Within DFT (r2SCAN), Y₈As₃S₄ in C2/m is found to have a calculated energy gap of 0.0 eV. Ba₃ZnB₅O₁₀(PO₄) in Pmn2₁ was studied in DFT (r2SCAN), where its modulus of elasticity in shear equals 43 GPa and its tensile modulus equals 109 GPa. Within DFT (r2SCAN), Ti₄VGa₃ in I4/mmm is found to have a bulk modulus of 137 GPa. aragonite-type LaBO₃ was studied in an optimally tuned hybrid (PBE-based), where its short-range HFX fraction αSR (tuned) equals 31.3 % and its quadratic spread of the Wannier function used to tune the functional equals 1.16 Å². Within r²SCAN+rVV10, La₁₂Sn₅S₂₈ in P1 is found to have a magnetic moment of 0.0 Bohr magnetons per atom. MoCuGe₂₄Si₃₂P₆ in P1 was studied in DFT (r2SCAN), where its atomic volume equals 21 Å³ per atom. The (110) surface of TiNbN2 in P4/mmm was studied in DFT (r2SCAN) (remark: on (110), N next to Nb, H to N and Nb), where its DFT-r2SCAN reaction barrier for NH₃ dissociation from the adsorbed molecular precursor equals 0.88 eV and its r2SCAN saddle-point energy for NH₃ dissociation equals -0.025 eV. COS in R3m was studied in r²SCAN+rVV10, where its bulk modulus equals 8 GPa.